Calculations on the (110) face of CoNi₅Cu₄ intermetallic [P4/mmm] (5.2 Å film) with HSE06 (remark: doubtful: it includes the strain energy of another functional's geometry) yield an E_surf of 1.10 J m⁻². With PBEsol, we obtain for a film, in (001) orientation, of VP₄ (vanadium tetraphosphide) (about 8 Å thick) a work function of 5.09 eV. Calculations on aluminum-site platinum in delafossite copper aluminum dioxide [R3̄m] (1 in 16) with HLE17 yield a total spin moment per cell of 0.995 Bohr magnetons and a highest spin magnetic moment among all atomic sites of 0.597 Bohr magnetons. With HSE06, we obtain for the (110) face of Y₂IrNi intermetallic [Amm2] (8.4 Å film) a theoretical band-gap energy of 0.00 eV. Calculations on Y₃MnAl₃Si₂ (yttrium manganese aluminum silicide) [P6̄2m] with PET-OMat-S (machine-learned potential) (remark: not the ground state) yield a lowest optical-branch frequency at the BZ center (negative for an imaginary mode) of 127.6 1/cm. Calculations on the (100) face of Hf₂Co₂Zn intermetallic [Immm] (8.0 Å film) with HSE06 (remark: doubtful: it includes the strain energy of another functional's geometry) yield an E_surf of 2.04 J m⁻². With PBEsol, we obtain for palladium-site cadmium (site 4 of 4) in Nb₂Pd₉In intermetallic [P4/mmm] (1 in 18) a substitutional energy of 1.30 eV. With HSE06@PBE, we obtain for Ge₂Si [I4₁/amd] a theoretical band-gap energy of 1.02 eV.